Simulation summary

rhombohedral nickelic oxide (#167) by SevenNet-0 (machine-learned potential) -> minimum optical phonon frequency ω_min at the Γ point (imaginary modes negative) 125.1 cm⁻¹
monoclinic Bi2Sb2SeTe5 (#12), isolated sheet, 3-layer-thick film by r²SCAN+rVV10 -> IP 5.05 eV
rhombohedral Mg6AsP2Br3 (#155) by DFT (PBEsol) (remark: doubtful) -> static relative permittivity 12.2
rhombohedral TiNbC2 (#166), (10-10) facet, film thickness 4.5 Å by r2SCAN meta-GGA -> vacuum work function 4.17 eV
ScAlIn2O6 (R3) by DFT (PBEsol) -> average volume per atom 11.3 Å³ per atom
Cd2SeTe (P3m1), (11-20) surface, 6.8 Å film by PBE+D3 (remark: doubtful: it includes the strain energy of another functional's geometry) -> surface energy 0.34 J/m²
4H-carborundum (#186) by MS2 -> calculated largest gap near E_F 2.551 eV, calculated HOMO-LUMO gap 2.551 eV [experimental value: band gap = 3.23 eV (4H, 300 K)]
Sb, (0001) film, about 7 Å thick by r2SCAN meta-GGA (remark: doubtful) -> vacuum work function 4.32 eV
rhombohedral Hf3MoC4 (#166), Mo(Hf)^× (site 1 of 2), cell size N_atoms = 32 by DFT (PBEsol) -> density of states N(E) averaged over approximately E_F ± 0.4 eV 0.273 states/eV per atom
Sn2SSe (R-3m), (11-20) surface, 8.3 Å film by HSE06@PBE -> electron affinity 3.60 eV
hexagonal ScCuSi (#189), (10-10) facet, film thickness 16.4 Å by PW91 -> density of states N(E) averaged over approximately E_F ± 0.2 eV 0.273 states/eV per atom
tetragonal TiNbRh5Cu2Al5 (#99) by r2SCAN meta-GGA (remark: doubtful: it includes the strain energy of another functional's geometry) -> heat of formation -0.78 eV per atom
orthorhombic Cd3MgS2Se2 (#35), In(Mg), 1/4 substitution by r2SCAN meta-GGA -> cell length a 8.471 Å, cell length b 8.486 Å, c lattice constant 5.990 Å, average distance from the dopant site to its 4 nearest neighbors 2.607 Å, relative change in volume per atom 1.807 %
In2AlAs2Sb (Imm2), (100) surface, 4.4 Å film by PBE+D3 -> electron affinity 3.73 eV
hexagonal HfMoN2 (#187), V(Hf)^×, cell size N_atoms = 32 by DFT (PBE) -> density of states N(E) averaged over approximately E_F ± 0.4 eV 0.522 states/eV per atom
trigonal In2GaSb3 (#156), In(Ga)^×, 24-atom host supercell, chemical potentials taken from the elemental phases by optB88-vdW (remark: doubtful: it includes the strain energy of another functional's geometry) -> formation energy 0.21 eV